DFT results

| Crystal | Symmetry | Case | Functional | Remark | Magnetic moment [μB/atom] |
|---|---|---|---|---|---|
| tetragonal HfFe4Ge2 | P42/mnm, no. 136 | (100) facet, 10.4 Å film | DFT-HSE06 | - | 1.55 |
| orthorhombic MgCu3O4 | Cmmm, no. 65 | - | DFT-PBEsol | - | 0.16 |
| Pt3Ni | - | thin (100)-oriented layer, about 8 Å thick, with Co for the outermost Ni | DFT-PBEsol | - | 0.52 |
| hexagonal MnRhAs | P63mc, no. 186 | (11-20) facet, 4.0 Å film | DFT-PBEsol | - | 1.34 |
| monoclinic Mo2VSe6 | Cm, no. 8 | 2D form, 1 layer | rVV10 | - | 0.11 |
| triclinic BaSr2CrF8 | P-1, no. 2 | - | DFT-r2SCAN | - | 0.33 |
| Cr2AlB2 | Cmmm | (100) surface, 4.4 Å film | r2SCAN+rVV10 | - | 0.73 |
| monoclinic Mn2Fe3Pd | C2/m, no. 12 | - | DFT-PBEsol | doubtful | 0.31 |
| monoclinic Ca2IrRhO6 | C2/m, no. 12 | - | r2SCAN-L | - | 0.00 |
| Ir4Co | - | thin (0001)-oriented layer, about 11 Å thick ({111} on the underlying cubic axes), with Ru for the outermost Ir | DFT-PBEsol | - | 0.30 |
| Co2AlSi | - | thin (110)-oriented layer, about 8 Å thick (on the ordered crystal's own axes), with Zn for the outermost Al | DFT-r2SCAN | - | 0.32 |
| hexagonal Ba3MnN3 | P63/m, no. 176 | (0001) facet, 13.6 Å film | DFT-r2SCAN | doubtful | 0.17 |